DFT results

We ran HSE06 on an O vacancy defect in alpha-quartz GeO$_2$ in P3$_1$21, no. 152 (charge +1, spin 1/2, about C1 symmetry, nucleus: Ge with 4 O at 1.70 to 1.92 Å, part of the defect, 4.39 Å from the atom with the most spin) (remark: this charge is never the stable one) and found that its ⁷³Ge quadrupolar coupling constant is -65.0 MHz, its asymmetry parameter of the electric-field-gradient (EFG) tensor is 0.07 and its net spin within the atom's Voronoi cell is 0.001 electrons.